Calculated properties

- Co<sub>4</sub>Mn<sub>8</sub>Si<sub>3</sub>Ge (P-43m, cubic): DFT-PBEsol (remark: doubtful: the cells may be in different spin or electronic states, so their differences needn't come from the stated change) energy of mixing ΔE<sub>mix</sub> (reference states: Mn<sub>2</sub>CoGe and Mn<sub>2</sub>CoSi, both in space group F-43m) 1.065 meV per atom
- V<sub>3</sub>Sc<sub>2</sub>O<sub>8</sub> (C2/m, monoclinic): SevenNet-0 (machine-learned potential) G<sub>H</sub> 37.69 GPa, Hill-averaged Young's modulus 104.6 GPa, ν (Hill average) 0.387, aggregate compressional wave velocity V<sub>P</sub> 7.036 km/s, aggregate shear-wave velocity V<sub>S</sub> 3.017 km/s, θ<sub>D</sub> from elastic constants 450.5 K